At the DFT-r2SCAN level, RbBe₂(BO₃)F₂ (R-3c, No. 167) shows a static dielectric constant of 4.8.
According to r²SCAN and r²SCAN+rVV10, SnGe₂F₈ (C2/m, No. 12) has a static dielectric constant of 15.7.